First-principles data

| formula | space group | case | functional | remark | ΔE_sub [eV] |
|---|---|---|---|---|---|
| rhombohedral NiSe | R-3m | Cu replacing Ni (Cu_Ni), on 1 of 14 sublattice sites | HSE06+D3(BJ) | - | 0.26 |
| tetragonal AgInSnTe4 | I-4 | Pb replacing Sn (Pb_Sn), on 1 of 5 sublattice sites | rev-vdW-DF2 | doubtful: it includes the strain energy of another functional's geometry | 0.55 |
| Zr3GeO8 | Fmm2 | S substituting for O (3-fold site), 1 in 16 | DFT-HSE06 | - | 4.89 |
| cubic TaCoGe | F-43m | Ir replacing Co (Ir_Co), on 1 of 8 sublattice sites | SevenNet-l3i5 (machine-learned potential) | - | -0.70 |
| triclinic AgCN4H4 | P-1 | Pt replacing Ag (Pt_Ag), on 1 of 4 sublattice sites | HSE06+D3(BJ) | doubtful: it includes the strain energy of another functional's geometry | 1.36 |
| In4Al3As7 | Imm2 | S substituting for As (next to 3 Al and 1 In), 1 in 14 | DFT (LDA) | doubtful: it includes the strain energy of another functional's geometry | -0.11 |
| orthorhombic Ga3Al2B3P8 | P222 | Ge replacing Ga (Ge_Ga) (site 2 of 2), on 1 of 6 sublattice sites | DFT-PBEsol | - | 1.22 |
| rhombohedral Sr5Mg | R32 | Hf replacing Sr (Hf_Sr) (next to 3 Mg and 9 Sr), on 1 of 20 sublattice sites | DFT-PBEsol | - | 2.49 |
| triclinic MgPb7Se8 | P-1 | Sn replacing Pb (Sn_Pb) (site 3 of 4), on 1 of 14 sublattice sites | optPBE-vdW | doubtful: it includes the strain energy of another functional's geometry | 0.26 |
| tetragonal RhNiAl2 | P4/mmm | Fe replacing Al (Fe_Al) (site 1 of 2), on 1 of 12 sublattice sites | DFT-PBEsol | - | 1.73 |
| orthorhombic Nb2WReSe8 | Pmm2 | Te replacing Se (Te_Se) (site 3 of 4), on 1 of 16 sublattice sites | rVV10 | - | 0.53 |
| hexagonal Co3Si | P63/mmc | Pb replacing Co (Pb_Co), on 1 of 18 sublattice sites | vdW-DF-cx | doubtful: it includes the strain energy of another functional's geometry | 4.18 |